Calculated properties

crystal, space group, functional, volume [Å³/atom]
Li3CuS2, R-3c, DFT-r2SCAN, 16
BiNiReO6, P21, DFT-r2SCAN, 15
KGdCuO3, C2/m, DFT-r2SCAN, 14
ScZr3N5, Cm, DFT-r2SCAN, 13
LiCu2Al, Fm-3m, DFT-r2SCAN, 12
KCuF4, Immm, DFT-r2SCAN, 15
Fe3MoO6, R-3, r²SCAN+U, 11
CrVO2F, Cc, r²SCAN+rVV10, 11